DFT results

According to LAK with a full core hole on r2SCAN geometries, an O atom (of a hydroxyl; neighbours Ga at 1.87 Å (which has 4 O), In at 2.21 Å (6 O); H at 0.964 Å; 0.96 Å from the defect) at interstitial H (charge +1; as a hydroxyl; nearest metals Ga at 2.4 Å, In at 2.7 Å, Ga at 3.3 Å, Zn at 3.5 Å and Ga at 3.7 Å) in amorphous InGaZnO4 of low density (4.75 g/cm³) (remark: such values missed their lab check; a learned potential made the glass) has an O K-edge NEXAFS onset shift referenced to the same atom without the defect of 1.62 eV and an O K-edge absorption centroid shift relative to the same atom without the defect of 0.89 eV.
At the r2SCAN with a full core hole level, an O atom (of a hydroxyl; neighbours In at 2.16 Å (which has 5 O), In at 2.29 Å (6 O), In at 2.46 Å (6 O); H at 0.972 Å; 0.97 Å from the defect) at interstitial H (charge +1; as a hydroxyl; nearest metals In at 2.7 Å, In at 2.7 Å, In at 2.7 Å, In at 3.2 Å and In at 3.2 Å) in amorphous indium gallium zinc oxide with an atomic ratio of In:Ga:Zn = 10:1:1 (remark: such values missed their lab check; a learned potential made the glass; the structure isn't a minimum in HSE06) shows an O K-edge NEXAFS onset shift referenced to the same atom without the defect of 2.37 eV and an O K-edge absorption centroid shift relative to the same atom without the defect of 0.82 eV.
According to r2SCAN with a full core hole, an O atom (neighbours Ga at 1.82 Å (which has 4 O), Ga at 1.85 Å (4 O), Ga at 1.91 Å (4 O); 2.44 Å from the defect) at an O vacancy (charge +2; the missing O was bonded to 3 Ga; nearest metals Ga at 2.1 Å, Ga at 2.4 Å, Ga at 3.0 Å, Ga at 3.1 Å and Ga at 3.6 Å) in non-crystalline In-Ga oxide of metal composition In:Ga = 1:5 (remark: such values missed their lab check; a learned potential made the glass; includes a lasting rearrangement of the glass) has an O K-edge NEXAFS onset shift referenced to the same atom without the defect of 0.46 eV and an O K-edge absorption centroid shift relative to the same atom without the defect of -0.17 eV.
At the r2SCAN with a full core hole level, an O atom (neighbours Ga at 1.85 Å (which has 4 O), In at 2.15 Å (5 O), In at 2.22 Å (6 O), In at 2.23 Å (5 O); 1.47 Å from the defect) at an O vacancy (charge +2; the missing O was bonded to 3 In and 1 Ga; nearest metals In at 2.0 Å, In at 2.1 Å, Ga at 2.3 Å, In at 2.5 Å and Ga at 3.3 Å) in non-crystalline In-Ga oxide of metal composition In:Ga = 1:1 (remark: such values missed their lab check; a learned potential made the glass) shows an O K-edge NEXAFS onset shift referenced to the same atom without the defect of 0.12 eV and an O K-edge absorption centroid shift relative to the same atom without the defect of 0.26 eV.